Relaxed structures from a DFT study of these cases, among others:
- a bilayer of PtSSe (S-Pt-Se from the bottom) on SnS2 in AbC AbC stacking; sites lettered from the bottom, anions in capitals, strained to a common lattice
- a bilayer of PtSSe (S-Pt-Se from the bottom) on SnS2 in AbC BcA stacking; sites lettered from the bottom, anions in capitals, strained to a common lattice
- a bilayer of PtSSe (S-Pt-Se from the bottom) on SnS2 midway between AbC AbC and AbC BcA stacking; sites lettered from the bottom, anions in capitals, strained to a common lattice
- a bilayer of PtSSe (S-Pt-Se from the bottom) on SnS2 in AbC CaB stacking; sites lettered from the bottom, anions in capitals, strained to a common lattice
- a bilayer of PtSSe (S-Pt-Se from the bottom) on SnS2 sliding from AbC AbC to AbC BcA stacking; sites lettered from the bottom, anions in capitals, strained to a common lattice
- a bilayer of PtSSe (S-Pt-Se from the bottom) on SnS2 with its upper layer shifted 1/6 of the cell's long diagonal from AbC CaB stacking; sites lettered from the bottom, anions in capitals, strained to a common lattice
- a bilayer of PtSSe (S-Pt-Se from the bottom) on SnS2 with its upper layer shifted 5/12 of the cell's long diagonal from AbC CaB stacking; sites lettered from the bottom, anions in capitals, strained to a common lattice
- a bilayer of PtSSe (S-Pt-Se from the bottom) on SnS2 with its upper layer shifted 7/12 of the cell's long diagonal from AbC CaB stacking; sites lettered from the bottom, anions in capitals, strained to a common lattice

They can include metastable forms, forms that only their symmetry keeps from distorting, and reference structures, such as a clean host or a free molecule. Many lattices were held, and may come from another functional.

A free-standing sheet (1 Pt, 3 S, 1 Se and 1 Sn atoms), relaxed in r2SCAN+rVV10:
6
Lattice="3.1435 -1.8149 0 3.1435 1.8149 0 0 0 23" pbc="T T F"
S 0 0 6.887
Sn 2.096 0 8.364
S 4.191 0 9.841
S 4.191 0 13.56
Pt 0 0 14.774
Se 2.096 0 16.112

A free-standing sheet (1 Pt, 3 S, 1 Se and 1 Sn atoms), relaxed in r2SCAN+rVV10 with the layers' lateral shift held:
6
Lattice="3.1435 -1.8149 0 3.1435 1.8149 0 0 0 23" pbc="T T F"
S 0.007 0 7.042
Sn 2.099 0 8.518
S 4.182 0 9.996
S 5.243 0 13.406
Pt 1.046 0 14.619
Se 3.142 0 15.958

A free-standing sheet (1 Pt, 3 S, 1 Se and 1 Sn atoms), relaxed in r2SCAN+rVV10:
6
Lattice="3.1435 -1.8149 0 3.1435 1.8149 0 0 0 23" pbc="T T F"
S 0 0 7.297
Sn 2.096 0 8.774
S 4.191 0 10.251
S 0 0 13.153
Pt 2.096 0 14.361
Se 4.191 0 15.703

A free-standing sheet (1 Pt, 3 S, 1 Se and 1 Sn atoms), relaxed in r2SCAN+rVV10 with the layers' lateral shift held:
6
Lattice="3.1435 -1.8149 0 3.1435 1.8149 0 0 0 23" pbc="T T F"
S 6.282 0 7.246
Sn 2.093 0 8.722
S 4.2 0 10.2
S 0.522 0 13.204
Pt 2.621 0 14.413
Se 4.716 0 15.754

A free-standing sheet (1 Pt, 3 S, 1 Se and 1 Sn atoms), relaxed in r2SCAN+rVV10 with the layers' lateral shift held:
6
Lattice="3.1435 -1.8149 0 3.1435 1.8149 0 0 0 23" pbc="T T F"
S 6.284 0 7.204
Sn 2.094 0 8.681
S 4.196 0 10.158
S 1.047 0 13.245
Pt 3.145 0 14.456
Se 5.239 0 15.795

A free-standing sheet (1 Pt, 3 S, 1 Se and 1 Sn atoms), relaxed in r2SCAN+rVV10 with the layers' lateral shift held:
6
Lattice="3.1435 -1.8149 0 3.1435 1.8149 0 0 0 23" pbc="T T F"
S 0.001 0 7.224
Sn 2.096 0 8.7
S 4.191 0 10.178
S 1.573 0 13.225
Pt 3.668 0 14.437
Se 5.762 0 15.776

A free-standing sheet (1 Pt, 3 S, 1 Se and 1 Sn atoms), relaxed in r2SCAN+rVV10:
6
Lattice="3.1435 -1.8149 0 3.1435 1.8149 0 0 0 23" pbc="T T F"
S 0 0 7.256
Sn 2.096 0 8.732
S 4.191 0 10.21
S 2.096 0 13.192
Pt 4.191 0 14.404
Se 0 0 15.743

A free-standing sheet (1 Pt, 3 S, 1 Se and 1 Sn atoms), relaxed in r2SCAN+rVV10 with the layers' lateral shift held:
6
Lattice="3.1435 -1.8149 0 3.1435 1.8149 0 0 0 23" pbc="T T F"
S 6.282 0 7.042
Sn 2.093 0 8.518
S 4.199 0 9.996
S 3.14 0 13.406
Pt 5.24 0 14.62
Se 1.05 0 15.958

A free-standing sheet (1 Pt, 3 S, 1 Se and 1 Sn atoms), relaxed in rev-vdW-DF2:
6
Lattice="3.1618 -1.8255 0 3.1618 1.8255 0 0 0 23" pbc="T T F"
S 0 0 6.916
Sn 2.108 0 8.412
S 4.216 0 9.91
S 4.216 0 13.523
Pt 0 0 14.737
Se 2.108 0 16.082

A free-standing sheet (1 Pt, 3 S, 1 Se and 1 Sn atoms), relaxed in rev-vdW-DF2 with the layers' lateral shift held:
6
Lattice="3.1618 -1.8255 0 3.1618 1.8255 0 0 0 23" pbc="T T F"
S 0.009 0 7.077
Sn 2.112 0 8.573
S 4.202 0 10.072
S 5.274 0 13.363
Pt 1.052 0 14.575
Se 3.16 0 15.922

A free-standing sheet (1 Pt, 3 S, 1 Se and 1 Sn atoms), relaxed in rev-vdW-DF2:
6
Lattice="3.1618 -1.8255 0 3.1618 1.8255 0 0 0 23" pbc="T T F"
S 0 0 7.373
Sn 2.108 0 8.869
S 4.216 0 10.367
S 0 0 13.07
Pt 2.108 0 14.276
Se 4.216 0 15.627

A free-standing sheet (1 Pt, 3 S, 1 Se and 1 Sn atoms), relaxed in rev-vdW-DF2 with the layers' lateral shift held:
6
Lattice="3.1618 -1.8255 0 3.1618 1.8255 0 0 0 23" pbc="T T F"
S 6.315 0 7.308
Sn 2.103 0 8.804
S 4.229 0 10.304
S 0.524 0 13.133
Pt 2.637 0 14.341
Se 4.743 0 15.691

A free-standing sheet (1 Pt, 3 S, 1 Se and 1 Sn atoms), relaxed in rev-vdW-DF2 with the layers' lateral shift held:
6
Lattice="3.1618 -1.8255 0 3.1618 1.8255 0 0 0 23" pbc="T T F"
S 6.319 0 7.248
Sn 2.105 0 8.743
S 4.223 0 10.243
S 1.053 0 13.193
Pt 3.163 0 14.403
Se 5.269 0 15.751

A free-standing sheet (1 Pt, 3 S, 1 Se and 1 Sn atoms), relaxed in rev-vdW-DF2 with the layers' lateral shift held:
6
Lattice="3.1618 -1.8255 0 3.1618 1.8255 0 0 0 23" pbc="T T F"
S 0 0 7.26
Sn 2.108 0 8.754
S 4.216 0 10.254
S 1.582 0 13.181
Pt 3.689 0 14.393
Se 5.795 0 15.74

A free-standing sheet (1 Pt, 3 S, 1 Se and 1 Sn atoms), relaxed in rev-vdW-DF2:
6
Lattice="3.1618 -1.8255 0 3.1618 1.8255 0 0 0 23" pbc="T T F"
S 0 0 7.289
Sn 2.108 0 8.783
S 4.216 0 10.284
S 2.108 0 13.151
Pt 4.216 0 14.364
Se 0 0 15.71

A free-standing sheet (1 Pt, 3 S, 1 Se and 1 Sn atoms), relaxed in rev-vdW-DF2 with the layers' lateral shift held:
6
Lattice="3.1618 -1.8255 0 3.1618 1.8255 0 0 0 23" pbc="T T F"
S 6.317 0 7.072
Sn 2.105 0 8.567
S 4.225 0 10.066
S 3.158 0 13.368
Pt 5.271 0 14.581
Se 1.056 0 15.927

A free-standing sheet (1 Pt, 3 S, 1 Se and 1 Sn atoms), relaxed in optB86b-vdW:
6
Lattice="3.1578 -1.8231 0 3.1578 1.8231 0 0 0 23" pbc="T T F"
S 0 0 6.915
Sn 2.105 0 8.41
S 4.21 0 9.909
S 4.21 0 13.521
Pt 0 0 14.737
Se 2.105 0 16.084

A free-standing sheet (1 Pt, 3 S, 1 Se and 1 Sn atoms), relaxed in optB86b-vdW with the layers' lateral shift held:
6
Lattice="3.1578 -1.8231 0 3.1578 1.8231 0 0 0 23" pbc="T T F"
S 0.009 0 7.072
Sn 2.109 0 8.568
S 4.197 0 10.066
S 5.267 0 13.365
Pt 1.05 0 14.579
Se 3.156 0 15.927

A free-standing sheet (1 Pt, 3 S, 1 Se and 1 Sn atoms), relaxed in optB86b-vdW:
6
Lattice="3.1578 -1.8231 0 3.1578 1.8231 0 0 0 23" pbc="T T F"
S 0 0 7.358
Sn 2.105 0 8.854
S 4.21 0 10.352
S 0 0 13.081
Pt 2.105 0 14.289
Se 4.21 0 15.642

A free-standing sheet (1 Pt, 3 S, 1 Se and 1 Sn atoms), relaxed in optB86b-vdW with the layers' lateral shift held:
6
Lattice="3.1578 -1.8231 0 3.1578 1.8231 0 0 0 23" pbc="T T F"
S 6.307 0 7.297
Sn 2.101 0 8.793
S 4.223 0 10.292
S 0.524 0 13.141
Pt 2.634 0 14.351
Se 4.737 0 15.702

A free-standing sheet (1 Pt, 3 S, 1 Se and 1 Sn atoms), relaxed in optB86b-vdW with the layers' lateral shift held:
6
Lattice="3.1578 -1.8231 0 3.1578 1.8231 0 0 0 23" pbc="T T F"
S 6.311 0 7.24
Sn 2.103 0 8.735
S 4.218 0 10.234
S 1.052 0 13.198
Pt 3.159 0 14.41
Se 5.262 0 15.76

A free-standing sheet (1 Pt, 3 S, 1 Se and 1 Sn atoms), relaxed in optB86b-vdW with the layers' lateral shift held:
6
Lattice="3.1578 -1.8231 0 3.1578 1.8231 0 0 0 23" pbc="T T F"
S 0 0 7.253
Sn 2.105 0 8.748
S 4.21 0 10.247
S 1.58 0 13.184
Pt 3.684 0 14.397
Se 5.788 0 15.746

A free-standing sheet (1 Pt, 3 S, 1 Se and 1 Sn atoms), relaxed in optB86b-vdW:
6
Lattice="3.1578 -1.8231 0 3.1578 1.8231 0 0 0 23" pbc="T T F"
S 0 0 7.284
Sn 2.105 0 8.779
S 4.21 0 10.279
S 2.105 0 13.153
Pt 4.21 0 14.367
Se 0 0 15.715

A free-standing sheet (1 Pt, 3 S, 1 Se and 1 Sn atoms), relaxed in optB86b-vdW with the layers' lateral shift held:
6
Lattice="3.1578 -1.8231 0 3.1578 1.8231 0 0 0 23" pbc="T T F"
S 6.309 0 7.066
Sn 2.102 0 8.562
S 4.22 0 10.06
S 3.154 0 13.37
Pt 5.264 0 14.585
Se 1.055 0 15.933

A free-standing sheet (1 Pt, 3 S, 1 Se and 1 Sn atoms), relaxed in LDA:
6
Lattice="3.1241 -1.8037 0 3.1241 1.8037 0 0 0 23" pbc="T T F"
S 0 0 6.983
Sn 2.083 0 8.458
S 4.165 0 9.937
S 4.165 0 13.512
Pt 0 0 14.696
Se 2.083 0 16.016

A free-standing sheet (1 Pt, 3 S, 1 Se and 1 Sn atoms), relaxed in LDA with the layers' lateral shift held:
6
Lattice="3.1241 -1.8037 0 3.1241 1.8037 0 0 0 23" pbc="T T F"
S 0.008 0 7.161
Sn 2.087 0 8.636
S 4.154 0 10.116
S 5.21 0 13.334
Pt 1.039 0 14.517
Se 3.123 0 15.838

A free-standing sheet (1 Pt, 3 S, 1 Se and 1 Sn atoms), relaxed in LDA:
6
Lattice="3.1241 -1.8037 0 3.1241 1.8037 0 0 0 23" pbc="T T F"
S 0 0 7.536
Sn 2.083 0 9.012
S 4.165 0 10.494
S 0 0 12.96
Pt 2.083 0 14.136
Se 4.165 0 15.465

A free-standing sheet (1 Pt, 3 S, 1 Se and 1 Sn atoms), relaxed in LDA with the layers' lateral shift held:
6
Lattice="3.1241 -1.8037 0 3.1241 1.8037 0 0 0 23" pbc="T T F"
S 6.236 0 7.453
Sn 2.077 0 8.929
S 4.183 0 10.412
S 0.518 0 13.042
Pt 2.606 0 14.221
Se 4.686 0 15.546

A free-standing sheet (1 Pt, 3 S, 1 Se and 1 Sn atoms), relaxed in LDA with the layers' lateral shift held:
6
Lattice="3.1241 -1.8037 0 3.1241 1.8037 0 0 0 23" pbc="T T F"
S 6.242 0 7.371
Sn 2.08 0 8.846
S 4.175 0 10.329
S 1.041 0 13.124
Pt 3.126 0 14.305
Se 5.206 0 15.628

A free-standing sheet (1 Pt, 3 S, 1 Se and 1 Sn atoms), relaxed in LDA with the layers' lateral shift held:
6
Lattice="3.1241 -1.8037 0 3.1241 1.8037 0 0 0 23" pbc="T T F"
S 6.247 0 7.379
Sn 2.082 0 8.853
S 4.167 0 10.337
S 1.563 0 13.115
Pt 3.645 0 14.298
Se 5.726 0 15.62

A free-standing sheet (1 Pt, 3 S, 1 Se and 1 Sn atoms), relaxed in LDA:
6
Lattice="3.1241 -1.8037 0 3.1241 1.8037 0 0 0 23" pbc="T T F"
S 0 0 7.409
Sn 2.083 0 8.882
S 4.165 0 10.366
S 2.083 0 13.085
Pt 4.165 0 14.27
Se 0 0 15.591

A free-standing sheet (1 Pt, 3 S, 1 Se and 1 Sn atoms), relaxed in LDA with the layers' lateral shift held:
6
Lattice="3.1241 -1.8037 0 3.1241 1.8037 0 0 0 23" pbc="T T F"
S 6.243 0 7.156
Sn 2.08 0 8.631
S 4.173 0 10.111
S 3.121 0 13.339
Pt 5.208 0 14.523
Se 1.043 0 15.843

A free-standing sheet (1 Pt, 3 S, 1 Se and 1 Sn atoms), relaxed in r2SCAN+rVV10 with the layers' lateral shift held:
6
Lattice="3.1435 -1.8149 0 3.1435 1.8149 0 0 0 23" pbc="T T F"
S 3.142 1.808 7.131
Sn 2.095 -0.004 8.607
S 4.194 0.01 10.085
S 1.047 0.45 13.318
Pt 3.144 0.455 14.53
Se 5.239 0.456 15.869
